Simulation summary

According to r²SCAN, Ti2GeO2 [P1] has a mass per unit volume of 5.37 g/cm^3, a decomposition energy (negative if stable) of 91 meV/atom, an E_coh per atom of 5.99 eV/atom and an electronic DOS g(EF) of 0.29 per eV per atom.